Computed values

CuPdScY (F-43m) | r2SCAN | interband ε<sub>2</sub> at 3 eV 3.9 | interband ε<sub>2</sub> at 5 eV 7.3
CdCr<sub>4</sub>FeS<sub>8</sub> (F-43m) | HSE06 | computed E<sub>g</sub> 1.8 eV